Simulation summary

HSE06 run on Si2C3 in Cm, neutral vacant C site (site 2 of 6), supercell of 50 atoms (remark: doubtful) finished: calculated largest energy gap near the Fermi level = 0.578 eV
SevenNet-0 (machine-learned potential) run on Co5B2P in Fmmm, Fe substituting for Co (4-fold site), 1 in 20 finished: substitutional energy = -0.07 eV